Calculated properties

Ag3ICl2Br6 in C2/m, no. 12 by DFT-r2SCAN -> I–neighbour distance averaged over the 2 closest atoms 2.715 Å, Cl–neighbour distance averaged over the 2 closest atoms 2.476 Å
Bi4Se4ICl3 in Pm, no. 6 by DFT-r2SCAN -> I–neighbour distance averaged over the 2 closest atoms 3.227 Å, Cl–neighbour distance averaged over the 2 closest atoms 2.927 Å
BiI2Br in P1 by r²SCAN+D3(BJ) -> I–neighbour distance averaged over the 2 closest atoms 3.080 Å